Simulation summary

Al at the Σ17 (530)[001] symmetric tilt grain boundary in bcc Mo, most stable site, one solute atom per 0.87 nm² / r2SCAN / distance from the Al solute to the nearest Mo atom 2.70 Å / net Bader charge of the Al solute 0.93 e / V_Voronoi of the Al solute 16.6 Å3